{"compound": "In at the [001] Σ13 (320) symmetric tilt grain boundary in fcc Cu", "system": "substitutional at a Cu site 1.3 Å from the GB plane, one solute per 0.69 nm²", "method": "r²SCAN", "remark": "this method missed its lab check", "segregation energy from a substitutional site in bulk Cu (negative if bound) [eV]": -0.29}